compound	case	functional	remark	²⁷Al principal hyperfine constant Aii (smallest in magnitude) [MHz]	principal ²⁷Al hyperfine coupling of second-largest magnitude [MHz]	²⁷Al principal hyperfine constant Aii (largest in magnitude) [MHz]
2H-AlN	substitutional Ca on the Al site next to substitutional Mg on the Al site, charge -1, spin 1/2, about Cs symmetry, nucleus: Al with 4 N at 1.88 to 1.90 Å, 3.22 Å from the atom with the most spin	hybrid DFT (HSE06)	the isotropic part lacks core polarization	0.46	0.57	2.54